Q: What does DFT (PBEsol) give for SnGeSi2O8 (space group Imm2) (at 5 GPa)?
A: The maximum first-shell O–neighbour separation r_max is 2.003 Å and the volumetric strain is -2.009 %.

Q: What does DFT (PBE) give for ordered Hf0.25Zr0.75O2 (space group Pmm2) (+3% (010) biaxial strain)?
A: The maximum first-shell O–neighbour separation r_max is 2.099 Å and the perpendicular strain ε_⊥ along the (010) normal is -2.320 %.

Task: estimate the DFT (PBE) result for Pb2TiSnO6 (space group Pmm2).
Answer: maximum first-shell O–neighbour separation r_max 2.247 Å

Q: What does DFT (PBE) give for monoclinic HfO2 (space group P21/c)?
A: The maximum first-shell O–neighbour separation r_max is 2.261 Å.

Q: What does DFT (PBE) give for Cu2NiO4 (space group Imma) (-1.5% biaxial strain in the (001) plane)?
A: The maximum first-shell O–neighbour separation r_max is 1.984 Å and the perpendicular strain ε_⊥ along the (001) normal is 2.125 %.

Task: estimate the r2SCAN meta-GGA result for Sr2Mn2O5 (space group Pbam) (+1.5% (010) biaxial strain) (remark: not the ground state).
Answer: maximum first-shell O–neighbour separation r_max 2.030 Å and perpendicular strain ε_⊥ along the (010) normal -1.294 %

Q: What does DFT (PBEsol) give for HfTi2VO8 (space group Pmmm) (ε_[001] = -2%, uniaxial)?
A: The maximum first-shell O–neighbour separation r_max is 2.037 Å and the mean transverse normal strain is 0.277 %.

Task: estimate the DFT (PBE) result for orthorhombic perovskite BTO (+1.5% (001) biaxial strain).
Answer: maximum first-shell O–neighbour separation r_max 2.034 Å and perpendicular strain ε_⊥ along the (001) normal -0.677 %

Q: What does DFT (PBEsol) give for ordered Ba0.5Sr0.5TiO3 (space group Amm2) (+1.2% (001) biaxial strain)?
A: The maximum first-shell O–neighbour separation r_max is 2.086 Å and the perpendicular strain ε_⊥ along the (001) normal is -0.650 %.

Task: estimate the r2SCAN meta-GGA result for TiCu3O4 (space group P2/m) (at 1.5 GPa).
Answer: maximum first-shell O–neighbour separation r_max 2.015 Å and volumetric strain -1.167 %

Task: estimate the rev-vdW-DF2 result for WO2Br2 (tungsten dibromide dioxide) (space group Pmma) (ε_[100] = +0.5%, uniaxial).
Answer: maximum first-shell O–neighbour separation r_max 1.906 Å and mean transverse normal strain -0.100 %

Q: What does DFT (PBEsol) give for Y2ZrO5 (space group Pnma) (ε_[001] = +1%, uniaxial)?
A: The maximum first-shell O–neighbour separation r_max is 2.365 Å and the mean transverse normal strain is -0.264 %.

Task: estimate the DFT (PBEsol) result for MgBi2O5 (space group Cmcm) (at 3 GPa).
Answer: maximum first-shell O–neighbour separation r_max 2.465 Å and volumetric strain -2.806 %

Task: estimate the DFT (PBEsol) result for ordered Ga1.5Al0.5O3 (space group Cm) (-1.5% (001) biaxial strain).
Answer: maximum first-shell O–neighbour separation r_max 2.043 Å and perpendicular strain ε_⊥ along the (001) normal 1.030 %

Q: What does DFT (PBEsol) give for Ta3SbO10 (space group Pm) (ε_[100] = +1.6%, uniaxial)?
A: The maximum first-shell O–neighbour separation r_max is 2.036 Å.

Q: What does DFT (PBEsol) give for HfTi3O8 (space group C222)?
A: The maximum first-shell O–neighbour separation r_max is 2.098 Å.

Task: estimate the DFT (PBEsol) result for HfGe2SiO8 (space group Pmmm) (ε_[001] = +1.5%, uniaxial).
Answer: maximum first-shell O–neighbour separation r_max 2.053 Å and mean transverse normal strain -0.119 %

Q: What does DFT-LDA give for TiSi2O6 (space group C222) (+1.2% (100) biaxial strain)?
A: The maximum first-shell O–neighbour separation r_max is 1.796 Å and the perpendicular strain ε_⊥ along the (100) normal is -1.260 %.

Q: What does DFT (PBEsol) give for Zr3N2O3 (space group Cmc21) (+2% (100) biaxial strain)?
A: The maximum first-shell O–neighbour separation r_max is 2.361 Å and the perpendicular strain ε_⊥ along the (100) normal is -1.830 %.

Task: estimate the DFT-LDA result for Li2TeO3 (space group Cc) (-0.5% biaxial strain in the (100) plane).
Answer: maximum first-shell O–neighbour separation r_max 2.177 Å and perpendicular strain ε_⊥ along the (100) normal 0.562 %

Q: What does DFT-LDA give for Cd2Mn3O8 (space group C2/m) (+3% biaxial strain in the (010) plane)?
A: The maximum first-shell O–neighbour separation r_max is 1.947 Å and the perpendicular strain ε_⊥ along the (010) normal is -2.082 %.

Q: What does DFT (PBEsol) give for Au2O3 (auric oxide) (space group Fdd2) (at 6 GPa)?
A: The maximum first-shell O–neighbour separation r_max is 2.042 Å and the volumetric strain is -5.545 %.

Task: estimate the DFT (PBE) result for ScSn2BiO6 (space group Imm2) (at 6 GPa).
Answer: maximum first-shell O–neighbour separation r_max 2.201 Å and volumetric strain -7.461 %

Task: estimate the DFT (PBEsol) result for CrMnO4 (space group P21/m) (+0.8% uniaxial strain along [001]).
Answer: maximum first-shell O–neighbour separation r_max 1.919 Å and mean transverse normal strain -0.421 %

Task: estimate the DFT (PBE) result for Sr2Ti2O3Se3 (space group Cmmm) (at 3 GPa).
Answer: maximum first-shell O–neighbour separation r_max 1.941 Å and volumetric strain -3.122 %

Task: estimate the DFT (PBEsol) result for olivine LiCdPO4 (ε_[100] = -0.75%, uniaxial).
Answer: maximum first-shell O–neighbour separation r_max 1.569 Å and mean transverse normal strain 0.231 %

Q: What does DFT (PBE) give for Sr2WO5 (space group Pnma) (+3% (001) biaxial strain)?
A: The maximum first-shell O–neighbour separation r_max is 2.140 Å and the perpendicular strain ε_⊥ along the (001) normal is -2.660 %.

Q: What does DFT (PBE) give for ordered Sn0.5Si0.5O2 (space group Pmn21) (+1% (001) biaxial strain)?
A: The maximum first-shell O–neighbour separation r_max is 2.124 Å and the perpendicular strain ε_⊥ along the (001) normal is -1.058 %.

Q: What does r2SCAN meta-GGA give for ordered Ta0.5Nb0.5O2 (space group Pmmm) (at 9 GPa)?
A: The maximum first-shell O–neighbour separation r_max is 2.076 Å and the volumetric strain is -3.122 %.

Q: What does DFT-LDA give for PbGeO3 (lead metagermanate) (space group Cm) (ε_[100] = -1%, uniaxial)?
A: The maximum first-shell O–neighbour separation r_max is 2.148 Å and the mean transverse normal strain is 0.079 %.

Q: What does DFT (PBE) give for ScLuTa2O8 (space group P2) (-1.5% uniaxial strain along [001])?
A: The maximum first-shell O–neighbour separation r_max is 2.308 Å and the mean transverse normal strain is 0.476 %.

Task: estimate the DFT (PBE) result for IrMoO5 (space group Amm2) (+1.5% biaxial strain in the (001) plane).
Answer: maximum first-shell O–neighbour separation r_max 2.059 Å and perpendicular strain ε_⊥ along the (001) normal -0.581 %